Computed values

According to transition-state theory on PBE0-D3(BJ), the gas-phase reaction BH2(NHMe) → BH3 + HN=CH2 (remark: not checked against measurements; the saddle lies below the separated products) has a log10 of the high-pressure rate constant in s⁻¹ (200 °C) of -13.6, a log10 of the high-pressure rate constant in s⁻¹ (300 °C) of -8.3 and a log10 of the high-pressure rate constant in s⁻¹ (400 °C) of -5.1.
According to transition-state theory on rev-vdW-DF2//r2SCAN+rVV10, methylsilane adsorbed on dimerized Si(100)-(2×1) surface saturated with one Cl atom per dimer atom (surface cell area 1.18 nm², p = 10 Pa) (remark: not checked against measurements) has a log10 of the equilibrium fractional coverage by the intact molecule, ignoring reactions (250 °C) of -9.2.
According to scalar-relativistic CCSD(T), an isolated neutral Al–Se atom pair (vs. E_cm, classical scattering on the repulsive part of V(r), lowest state found) (remark: not checked against measurements) has a momentum-transfer cross section (at 100 eV) of 3.32 Å² and a momentum-transfer cross section (at 300 eV) of 1.89 Å².
According to GGA-PBEsol, the band of the symmetric Hf-O stretch of OH bonded to two Hf (mixed with the symmetric Hf-O stretch of O bonded to two Hf; skeletal bend at Hf bonded to two Cl and three O; one mode per cell) at the reacting site before the step (O)2HfCl2* + H2O → (O)2HfCl(OH)* + HCl (earlier: HfCl4 binds at O-H and loses Cl as HCl, then the grafted group loses Cl as HCl to another O-H) on hydroxylated m-HfO2(-111) (2.3 terminal OH and 2.3 μ-OH per nm²) (in-plane cell area of 1.3 nm²) (remark: not checked against measurements; less sure, as it couples to atoms that were held) has an infrared intensity (per cell, field normal to the surface) of 11 km/mol.
At the HSE level, a Ge atom occupying an Al lattice site (GeAl) in YAl3N4 (space group Cm, #8) (ordered alloy, Wyckoff position 2a, coordinated by 4 N at an average distance of 1.96 Å, chemical potentials referenced to the elemental phases) (remark: not checked against measurements) shows a formation energy with Fermi level in mid gap of 2.41 eV, a most stable charge with Fermi level in mid gap of 1 e, a formation energy with Fermi level at valence band top (charge +1) of 0.54 eV and a formation energy with Fermi level at valence band top (charge -1) of 6.36 eV.
According to ωB97X-D3(BJ), the transition state of the gas-phase reaction MoH2Cp2 + HOSiH2OSiH2OH → MoH(OSiH2OSiH2OH)Cp2 + H2 (singlet path; second reactant: a molecular model of a pair of neighbouring silanols; surface modeled: silica) has a H-H distance (forming bond) of 0.78 Å and a H-H Mayer bond order (forming bond) of 0.79.
At the r2SCAN+rVV10 level, the reaction Si* + F* + CH3SH(g) → Si(SCH3)* + HF(g) at a top Si atom (originally bonded to 3 O and 1 F) on α-cristobalite SiO2(101) with an F coverage of 4.9 nm⁻² (surface area of 1.63 nm² per cell) (remark: not checked against measurements) shows a reaction energy of the ligand's uptake of 0.84 eV.
According to HSE, a Si dangling bond (backed by three N) with added S near the interface of SiO2 on Si3N4 (2.0 Å into the amorphous Si3N4 from interface 1) (remark: one site in one model) has a net spin moment (charge state 0) of 1 μB, a length of the S atom's shortest bond, to Si (charge state 0) of 2.097 Å, an intrinsic atomic orbital (IAO) charge of the S atom (charge state 0) of -0.26 e and a largest Hirshfeld spin of one atom, on S (charge state 0) of 0.71 μB.